Relaxed structures from a DFT study of Cr on Si's site at the 30° Shockley partial in Si (Fd-3m)

They can include metastable forms and reference structures, such as a clean host or a free molecule. Learned potentials proposed many of the starting structures, and made any amorphous part.

The defect in the dipole's cell (CrSi575, charge -1, net moment 3 μB), relaxed in r2SCAN:
576
Lattice="20.5541 -18.8822 0.9265 19.5229 18.8822 -0.7957 0 0 15.3992" pbc="T T T"
Si 11.99 9.034 -0.316
Si 27.571 9.816 -0.259
Si 25.389 6.663 -0.161
Si 25.365 9.013 -0.179
Si 14.231 9.815 -0.205
Si 14.252 12.183 -0.189
Si 16.551 3.533 -0.08
Si 23.236 3.527 -0.055
Si 16.499 5.89 -0.149
Si 23.177 5.88 -0.116
Si 18.726 6.669 -0.118
Si 18.706 9.025 -0.138
Si 20.93 9.807 -0.132
Si 20.937 12.164 -0.109
Si 23.158 12.948 -0.133
Si 16.495 12.958 -0.121
Si 16.55 15.319 -0.053
Si 23.192 15.305 -0.07
Si 21.025 2.74 -0.036
Si 18.794 16.108 -0.025
Si 12.379 -0.412 0.142
Si 18.917 -0.397 0.089
Si 14.55 0.389 0.073
Si 21.123 0.386 0.076
Si 12.422 -2.78 0.266
Si 25.777 -2.731 0.272
Si 28.091 -6.652 0.41
Si 10.288 -6.038 0.434
Si 10.284 -3.729 0.435
Si 30.321 -5.82 0.51
Si 30.341 -3.427 0.462
Si 8.049 -6.733 0.556
Si 5.877 -2.773 0.669
Si 32.62 -2.704 0.763
Si 5.95 -0.392 0.844
Si 3.786 0.41 0.934
Si 32.786 -0.334 0.954
Si 39.528 -0.405 1.068
Si 37.329 0.397 1.113
Si 4.063 2.764 1.157
Si 6.331 3.531 1.24
Si 6.376 5.896 1.318
Si 33.09 3.603 1.403
Si 33.133 5.939 1.462
Si 8.625 6.651 1.519
Si 30.948 2.68 1.632
Si 28.711 6.697 1.619
Si 28.692 9.038 1.635
Si 10.872 9.848 1.581
Si 9.185 -0.625 1.716
Si 10.95 2.695 1.681
Si 13.135 5.882 1.682
Si 15.355 9.034 1.734
Si 13.174 3.518 1.764
Si 26.57 3.526 1.816
Si 19.844 5.881 1.815
Si 26.513 5.881 1.75
Si 15.366 6.671 1.76
Si 22.063 6.662 1.808
Si 22.039 9.015 1.789
Si 17.588 9.812 1.782
Si 24.255 9.796 1.754
Si 24.254 12.145 1.774
Si 17.603 12.172 1.805
Si 19.834 12.954 1.824
Si 17.682 2.744 1.868
Si 24.364 2.742 1.869
Si 19.901 3.526 1.877
Si 19.883 15.312 1.892
Si 22.11 16.106 1.878
Si 15.598 -0.4 2.045
Si 22.282 -0.399 1.99
Si 11.245 0.368 2.038
Si 17.803 0.391 2.01
Si 24.489 0.388 1.963
Si 17.958 -16.114 2.083
Si 20.186 -15.32 2.069
Si 20.238 -12.961 2.145
Si 20.182 -3.534 2.118
Si 15.726 -2.755 2.13
Si 22.4 -2.752 2.127
Si 29.029 -0.256 2.076
Si 15.819 -12.159 2.194
Si 22.469 -12.175 2.164
Si 15.822 -9.811 2.224
Si 22.49 -9.814 2.196
Si 18.037 -9.025 2.189
Si 24.723 -9.03 2.245
Si 18.017 -6.672 2.179
Si 24.72 -6.665 2.228
Si 13.57 -5.909 2.241
Si 20.234 -5.888 2.172
Si 13.527 -3.555 2.192
Si 26.938 -3.491 2.232
Si 11.388 -9.071 2.346
Si 26.952 -5.864 2.308
Si 9.169 -2.885 2.326
Si 29.164 -2.633 2.321
Si 29.199 -9.848 2.404
Si 11.375 -6.733 2.369
Si 31.441 -6.651 2.467
Si 6.943 -5.96 2.499
Si 6.961 -3.62 2.543
Si 33.686 -5.889 2.648
Cr 31.274 0.465 2.606
Si 33.722 -3.519 2.705
Si 7.255 0.366 2.693
Si 35.985 -2.766 2.799
Si 2.715 -0.407 2.851
Si 0.524 0.4 2.898
Si 36.161 -0.402 3.004
Si 33.97 0.427 3.012
Si 7.477 2.707 3.148
Si 34.178 2.787 3.283
Si 32.02 6.698 3.41
Si 9.748 3.434 3.536
Si 29.835 3.623 3.517
Si 9.752 5.827 3.478
Si 29.796 5.953 3.536
Si 11.99 9.034 3.533
Si 11.987 6.653 3.579
Si 14.228 9.822 3.645
Si 27.585 9.803 3.584
Si 14.319 2.737 3.731
Si 27.673 2.743 3.748
Si 16.495 5.885 3.701
Si 23.186 5.879 3.73
Si 18.722 6.666 3.731
Si 25.399 6.667 3.68
Si 18.706 9.024 3.709
Si 25.371 9.017 3.667
Si 20.931 9.807 3.715
Si 14.244 12.194 3.66
Si 20.944 12.164 3.737
Si 23.167 12.949 3.713
Si 16.488 12.963 3.728
Si 21.032 2.741 3.81
Si 16.545 3.526 3.771
Si 23.241 3.525 3.788
Si 16.536 15.324 3.797
Si 23.214 15.308 3.773
Si 18.779 16.11 3.826
Si 18.959 -0.396 3.926
Si 25.525 -0.393 3.941
Si 21.163 0.387 3.91
Si 27.709 0.377 3.9
Si 21.273 -16.115 3.987
Si 16.871 -15.312 4.031
Si 23.515 -15.321 4.015
Si 19.057 -2.75 4.032
Si 12.227 -0.429 4.047
Si 14.44 0.386 3.952
Si 16.911 -12.957 4.102
Si 23.574 -12.961 4.092
Si 19.131 -12.172 4.079
Si 19.144 -9.815 4.111
Si 21.367 -9.033 4.117
Si 21.35 -6.676 4.105
Si 16.901 -5.894 4.105
Si 23.575 -5.896 4.136
Si 16.849 -3.541 4.055
Si 23.531 -3.54 4.074
Si 12.416 -2.776 4.123
Si 25.748 -2.74 4.115
Si 25.816 -12.185 4.159
Si 12.505 -9.85 4.239
Si 25.843 -9.818 4.184
Si 14.709 -9.036 4.16
Si 14.691 -6.686 4.154
Si 28.082 -9.035 4.301
Si 28.09 -6.654 4.258
Si 10.245 -5.918 4.29
Si 10.226 -3.557 4.297
Si 30.327 -3.44 4.296
Si 8.047 -6.732 4.405
Si 30.325 -5.829 4.358
Si 5.918 -2.794 4.509
Si 32.607 -2.716 4.635
Si 6.131 -0.431 4.63
Si 3.924 0.391 4.735
Si 39.458 -0.401 4.923
Si 32.885 -0.374 4.991
Si 37.251 0.4 4.972
Si 30.789 0.588 5.044
Si 4.083 2.756 4.995
Si 6.346 3.521 5.073
Si 6.385 5.89 5.158
Si 33.115 3.601 5.25
Si 33.126 5.939 5.317
Si 30.91 2.864 5.435
Si 8.63 6.649 5.364
Si 10.874 9.848 5.431
Si 10.924 2.681 5.545
Si 13.127 5.871 5.534
Si 28.705 6.698 5.494
Si 28.691 9.039 5.499
Si 13.16 3.503 5.618
Si 26.503 5.892 5.605
Si 15.361 6.663 5.608
Si 15.354 9.028 5.579
Si 22.039 9.014 5.636
Si 17.588 9.808 5.628
Si 24.255 9.793 5.601
Si 24.251 12.142 5.626
Si 17.606 12.169 5.648
Si 17.687 2.745 5.714
Si 24.35 2.743 5.726
Si 19.903 3.526 5.723
Si 26.55 3.541 5.655
Si 19.847 5.881 5.661
Si 22.065 6.661 5.652
Si 19.838 12.953 5.668
Si 19.891 15.312 5.73
Si 22.12 16.107 5.715
Si 28.864 -0.394 5.838
Si 17.829 0.392 5.831
Si 17.942 -16.117 5.939
Si 20.173 -15.322 5.924
Si 15.633 -0.401 5.85
Si 22.242 -0.401 5.873
Si 24.435 0.389 5.857
Si 20.23 -12.964 5.996
Si 15.815 -12.161 6.043
Si 22.46 -12.177 6.016
Si 22.482 -9.818 6.046
Si 18.034 -9.028 6.041
Si 18.012 -6.675 6.033
Si 20.229 -5.892 6.024
Si 13.534 -3.558 6.04
Si 20.176 -3.537 5.97
Si 15.731 -2.755 5.972
Si 22.392 -2.754 5.979
Si 11.093 0.348 5.988
Si 15.818 -9.812 6.076
Si 24.715 -9.038 6.097
Si 24.707 -6.677 6.077
Si 13.575 -5.912 6.083
Si 26.901 -3.525 6.077
Si 11.387 -9.075 6.168
Si 11.378 -6.737 6.169
Si 26.938 -5.888 6.155
Si 29.132 -2.716 6.165
Si 29.201 -9.849 6.252
Si 31.442 -6.651 6.319
Si 9.145 -2.876 6.303
Si 6.938 -5.963 6.351
Si 6.944 -3.625 6.42
Si 33.687 -5.884 6.506
Si 33.723 -3.512 6.576
Si 2.765 -0.403 6.638
Si 7.096 0.394 6.642
Si 35.99 -2.759 6.661
Si 0.567 0.399 6.692
Si 36.154 -0.395 6.908
Si 9.144 -0.623 6.957
Si 33.948 0.426 6.981
Si 7.449 2.725 7.017
Si 34.157 2.784 7.153
Si 9.746 5.832 7.331
Si 32.022 6.716 7.267
Si 9.733 3.443 7.391
Si 29.836 3.579 7.413
Si 29.814 5.926 7.406
Si 11.984 6.652 7.43
Si 11.992 9.032 7.381
Si 27.571 9.815 7.431
Si 16.501 5.888 7.548
Si 25.386 6.668 7.533
Si 25.363 9.017 7.519
Si 14.232 9.815 7.49
Si 14.256 12.184 7.504
Si 14.333 2.737 7.577
Si 27.653 2.766 7.587
Si 16.553 3.532 7.618
Si 23.23 3.528 7.642
Si 23.175 5.881 7.583
Si 18.727 6.667 7.579
Si 18.707 9.024 7.558
Si 20.932 9.805 7.564
Si 20.939 12.162 7.587
Si 23.159 12.947 7.563
Si 16.5 12.956 7.574
Si 16.559 15.315 7.64
Si 23.194 15.304 7.625
Si 27.774 0.414 7.737
Si 21.021 2.741 7.664
Si 18.802 16.107 7.671
Si 21.285 -16.116 7.826
Si 12.381 -0.412 7.842
Si 18.913 -0.397 7.791
Si 25.583 -0.397 7.783
Si 14.553 0.389 7.772
Si 21.116 0.386 7.778
Si 16.859 -15.318 7.888
Si 23.526 -15.325 7.853
Si 23.579 -12.965 7.934
Si 19.127 -12.175 7.93
Si 16.841 -3.537 7.907
Si 23.526 -3.538 7.925
Si 19.049 -2.751 7.885
Si 16.905 -12.961 7.955
Si 25.821 -12.194 8.004
Si 19.143 -9.818 7.961
Si 25.843 -9.825 8.031
Si 14.705 -9.034 8.011
Si 21.366 -9.034 7.969
Si 14.681 -6.684 8.007
Si 21.351 -6.676 7.956
Si 16.892 -5.892 7.957
Si 23.576 -5.896 7.986
Si 12.423 -2.78 7.965
Si 25.749 -2.749 7.968
Si 12.491 -9.821 8.092
Si 28.084 -6.66 8.109
Si 10.288 -6.038 8.132
Si 10.284 -3.729 8.133
Si 28.082 -9.04 8.151
Si 30.321 -5.837 8.211
Si 30.322 -3.449 8.158
Si 8.049 -6.734 8.251
Si 5.878 -2.775 8.364
Si 32.595 -2.71 8.506
Si 5.953 -0.393 8.534
Si 3.79 0.41 8.62
Si 39.559 -0.408 8.748
Si 37.371 0.397 8.79
Si 32.806 -0.362 8.919
Si 4.065 2.764 8.853
Si 6.333 3.53 8.938
Si 6.377 5.895 9.017
Si 33.113 3.608 9.122
Si 33.129 5.946 9.171
Si 8.626 6.649 9.218
Si 28.693 6.73 9.326
Si 28.684 9.063 9.34
Si 10.876 9.842 9.28
Si 9.183 -0.625 9.413
Si 10.95 2.694 9.38
Si 30.903 2.879 9.363
Si 13.136 5.881 9.381
Si 15.358 9.029 9.428
Si 13.174 3.517 9.464
Si 26.547 3.545 9.514
Si 19.844 5.882 9.515
Si 26.502 5.898 9.453
Si 15.368 6.668 9.456
Si 22.063 6.663 9.508
Si 22.038 9.016 9.489
Si 17.591 9.809 9.479
Si 24.255 9.798 9.453
Si 24.253 12.147 9.473
Si 17.609 12.168 9.501
Si 19.839 12.951 9.521
Si 17.682 2.745 9.569
Si 24.348 2.746 9.573
Si 19.9 3.527 9.578
Si 19.891 15.309 9.587
Si 22.117 16.105 9.574
Si 15.599 -0.399 9.747
Si 22.257 -0.4 9.705
Si 28.82 -0.375 9.702
Si 11.243 0.367 9.737
Si 17.804 0.392 9.715
Si 24.454 0.391 9.687
Si 17.967 -16.117 9.781
Si 20.191 -15.319 9.767
Si 20.239 -12.962 9.843
Si 20.177 -3.536 9.82
Si 15.726 -2.753 9.831
Si 22.394 -2.753 9.831
Si 15.818 -12.159 9.897
Si 22.468 -12.178 9.863
Si 15.82 -9.81 9.925
Si 22.486 -9.818 9.895
Si 18.036 -9.027 9.89
Si 24.718 -9.039 9.945
Si 18.014 -6.674 9.88
Si 24.708 -6.677 9.927
Si 13.57 -5.906 9.941
Si 20.231 -5.89 9.873
Si 13.528 -3.552 9.892
Si 26.9 -3.525 9.932
Si 11.386 -9.065 10.047
Si 26.939 -5.888 10.008
Si 9.169 -2.885 10.024
Si 29.125 -2.705 10.018
Si 30.891 0.616 9.961
Si 29.2 -9.85 10.104
Si 11.375 -6.728 10.069
Si 31.449 -6.658 10.166
Si 6.943 -5.961 10.197
Si 6.96 -3.621 10.241
Si 33.7 -5.903 10.347
Si 33.746 -3.538 10.41
Si 7.25 0.364 10.391
Si 36.015 -2.772 10.498
Si 2.735 -0.408 10.541
Si 0.554 0.4 10.582
Si 36.298 -0.416 10.702
Si 34.131 0.387 10.753
Si 7.476 2.705 10.847
Si 34.202 2.765 10.991
Si 32.028 6.715 11.12
Si 9.747 3.433 11.236
Si 9.752 5.826 11.178
Si 11.992 9.032 11.234
Si 29.8 3.714 11.262
Si 29.788 6.023 11.252
Si 11.987 6.65 11.279
Si 14.233 9.81 11.341
Si 27.581 9.812 11.294
Si 14.318 2.737 11.431
Si 27.659 2.771 11.439
Si 16.495 5.886 11.401
Si 23.183 5.882 11.434
Si 18.722 6.667 11.431
Si 25.394 6.674 11.386
Si 18.706 9.025 11.41
Si 25.367 9.024 11.37
Si 20.931 9.807 11.416
Si 14.256 12.177 11.356
Si 20.944 12.165 11.439
Si 23.167 12.95 11.415
Si 16.498 12.952 11.427
Si 21.03 2.743 11.514
Si 16.545 3.528 11.472
Si 23.238 3.528 11.496
Si 16.555 15.31 11.495
Si 23.214 15.308 11.475
Si 18.795 16.106 11.523
Si 18.956 -0.394 11.635
Si 25.535 -0.394 11.647
Si 21.16 0.39 11.628
Si 27.712 0.405 11.607
Si 21.282 -16.114 11.683
Si 16.886 -15.314 11.73
Si 23.522 -15.319 11.713
Si 19.057 -2.748 11.735
Si 12.225 -0.428 11.747
Si 14.438 0.387 11.652
Si 16.917 -12.958 11.802
Si 23.577 -12.96 11.79
Si 19.136 -12.171 11.778
Si 19.145 -9.814 11.811
Si 21.369 -9.031 11.818
Si 21.351 -6.674 11.806
Si 16.903 -5.891 11.806
Si 23.577 -5.895 11.838
Si 16.85 -3.538 11.756
Si 23.529 -3.538 11.777
Si 12.415 -2.775 11.823
Si 25.75 -2.743 11.824
Si 25.819 -12.185 11.859
Si 12.508 -9.836 11.942
Si 25.845 -9.817 11.884
Si 14.712 -9.029 11.861
Si 14.693 -6.68 11.854
Si 28.085 -9.036 12.002
Si 28.094 -6.655 11.958
Si 10.243 -5.914 11.99
Si 10.224 -3.554 11.997
Si 30.346 -3.446 11.999
Si 8.044 -6.725 12.109
Si 30.333 -5.835 12.054
Si 5.918 -2.795 12.21
Si 32.64 -2.735 12.332
Si 6.129 -0.431 12.334
Si 3.921 0.391 12.44
Si 30.957 0.609 12.427
Si 39.529 -0.408 12.619
Si 33.023 -0.402 12.654
Si 37.352 0.399 12.664
Si 4.083 2.756 12.696
Si 6.346 3.52 12.773
Si 33.142 3.608 12.945
Si 6.385 5.89 12.859
Si 33.142 5.946 13.017
Si 30.942 2.86 13.09
Si 8.63 6.649 13.064
Si 10.874 9.848 13.131
Si 10.922 2.681 13.245
Si 13.126 5.871 13.235
Si 28.705 6.71 13.222
Si 28.69 9.049 13.21
Si 13.158 3.503 13.319
Si 26.505 5.895 13.308
Si 15.361 6.663 13.31
Si 15.354 9.027 13.282
Si 22.037 9.016 13.339
Si 17.588 9.808 13.331
Si 24.254 9.795 13.305
Si 24.249 12.144 13.329
Si 17.686 2.746 13.415
Si 24.357 2.744 13.429
Si 19.903 3.528 13.426
Si 26.555 3.544 13.368
Si 19.845 5.882 13.363
Si 22.063 6.663 13.356
Si 17.607 12.168 13.353
Si 19.838 12.953 13.371
Si 19.892 15.312 13.435
Si 22.121 16.108 13.419
Si 29.019 -0.34 13.458
Si 17.824 0.393 13.535
Si 17.965 -16.114 13.636
Si 20.189 -15.315 13.622
Si 15.629 -0.4 13.551
Si 22.269 -0.397 13.58
Si 24.474 0.392 13.579
Si 20.239 -12.957 13.696
Si 15.827 -12.154 13.742
Si 22.468 -12.17 13.716
Si 22.489 -9.81 13.746
Si 18.039 -9.023 13.741
Si 18.016 -6.671 13.734
Si 20.233 -5.887 13.726
Si 13.533 -3.557 13.741
Si 20.181 -3.533 13.672
Si 15.73 -2.754 13.672
Si 22.399 -2.75 13.685
Si 11.089 0.348 13.688
Si 15.824 -9.806 13.775
Si 24.723 -9.028 13.797
Si 24.719 -6.664 13.777
Si 13.575 -5.909 13.784
Si 26.93 -3.501 13.78
Si 11.387 -9.068 13.871
Si 11.377 -6.732 13.869
Si 26.954 -5.871 13.854
Si 29.169 -2.681 13.856
Si 29.201 -9.849 13.954
Si 31.444 -6.65 14.022
Si 9.143 -2.874 14.004
Si 6.936 -5.96 14.057
Si 6.943 -3.623 14.124
Si 33.697 -5.907 14.198
Si 33.744 -3.546 14.265
Si 36.005 -2.77 14.349
Si 7.092 0.394 14.347
Si 2.768 -0.404 14.353
Si 0.571 0.398 14.415
Si 36.242 -0.41 14.562
Si 34.076 0.423 14.604
Si 9.142 -0.622 14.66
Si 7.448 2.724 14.718
Si 34.182 2.784 14.85
Si 9.745 5.832 15.032
Si 32.03 6.717 14.963
Si 9.732 3.443 15.092
Si 29.888 3.514 15.121
Si 29.842 5.88 15.098
Si 11.983 6.653 15.13
Si 14.331 2.737 15.277
Si 27.685 2.759 15.28
Si 27.936 0.424 15.446
Si 21.287 -16.115 15.53
Si 25.698 -0.379 15.478
Si 16.873 -15.31 15.58
Si 23.528 -15.323 15.555
Si 23.58 -12.963 15.635
Si 19.136 -12.168 15.629
Si 16.842 -3.537 15.606
Si 23.548 -3.525 15.624
Si 19.05 -2.75 15.584
Si 16.915 -12.954 15.653
Si 25.823 -12.191 15.704
Si 19.149 -9.812 15.661
Si 25.846 -9.821 15.731
Si 14.707 -9.034 15.711
Si 21.373 -9.026 15.668
Si 14.683 -6.684 15.706
Si 21.362 -6.668 15.655
Si 16.893 -5.891 15.657
Si 23.589 -5.884 15.686
Si 12.493 -9.821 15.789
Si 28.083 -9.034 15.851
